DFT results

Au2 Ge1 Si1 Zn4 (space group P-6m2) by GGA-PBEsol -> mean atomic volume 16.7 A^3/atom
Ga3AlP3Sb (space group Cm) by HSE06 -> calculated minimum direct band gap 1.420 eV